[r²SCAN] ordered In0.6Al0.4P0.8Sb0.2 (11-20) in R3m, rhombohedral, 8.3-Å-thick slab: specific surface energy = 0.7 J/m²
[r²SCAN-L] LiNbO2 in P63/mmc, hexagonal, Pt(Nb) center, 1-in-8 replacement: M_tot per cell = 0.999 μ_B, maximum atom-resolved spin moment = 0.146 μ_B
[r²SCAN] ordered In0.25Al0.75P0.75Sb0.25 (11-20) in R3m, rhombohedral, 10.1-Å-thick slab: calculated VBM–CBM gap = 0.8 eV
[HSE06] hexagonal NbB2: density of states within about 0.4 eV of the Fermi energy = 0.289 states/eV per atom
[r²SCAN] CrHfCN in Cm, monoclinic, V(N)^× center, supercell size: 32 atoms: average displacement of first-nearest-neighbor atoms away from the defect site = 0.052 Å, max. displacement of host atoms = 0.090 Å
[PBEsol] Ti3W5 in C2/m, monoclinic, V(W)^× center (next to 2 Ti and 12 W), supercell size: 24 atoms: density of states within about 0.4 eV of the Fermi energy = 1.125 states/eV per atom
[MACE-MPA-0 (machine-learned potential)] Y4Cu3AgSe8 in P3m1: elastic constant C44 = 15.80 GPa, highest Gamma-point phonon wavenumber of the calculated cell = 217.8 cm-1, mixing energy relative to YCuSe2 and YAgSe2 in the P3m1 structure = 6.748 meV per atom, Poisson's ratio (Voigt–Reuss–Hill average) = 0.328, aggregate compressional wave velocity VP = 4.068 km s⁻¹, S-wave velocity of the polycrystalline material = 2.058 km s⁻¹
[PBEsol] TaVN in P3m1, trigonal: K0 = 266 GPa
[HSE06] Ca3Mg2In3 in Immm, (010) surface, 4.9 Å film (remark: doubtful): density of states within about 0.2 eV of the Fermi energy = 0.286 states/eV per atom
[evGW@r²SCAN] Y3ScO6 in R-3, rhombohedral: calculated largest Eg near the Fermi energy = 6.703 eV, calculated energy of the lowest unoccupied state relative to the highest occupied state = 6.703 eV
[PBEsol] LaVO4 (001) in I41/a, tetragonal, 5.9-Å-thick slab: valence band maximum below the vacuum level = 6.8 eV
[PBEsol] Ta3W2Mo2 (010) in P-1, triclinic, 6.0-Å-thick slab: density of states within about 0.2 eV of the Fermi energy = 1.321 states/eV per atom
[HSE06] Ni2AuAgSn4 in C2/m, (010) surface, 8.2 Å film: calculated VBM–CBM gap = 0.0 eV
[mBEEF] VFe2Pt2, (001) slab, ~8 Å thick ({110} of the parent tetragonal lattice), outermost Pt replaced by Ir (remark: doubtful): density of states within about 0.2 eV of the Fermi energy = 0.805 states/eV per atom, spin polarisation in the vicinity of the Fermi level = -35.24 %, maximum atom-resolved spin moment = 3.099 μ_B
[HSE06] YTaGe in I4/mmm, tetragonal, Nb(Ta) center, 1-in-10 replacement: substitution energy = -0.2 eV
[PET-MAD-S 1.6+D3(BJ) (machine-learned potential)] FrKCl2 in R-3m (remark: without LO-TO splitting): highest Γ-point phonon frequency = 134 cm-1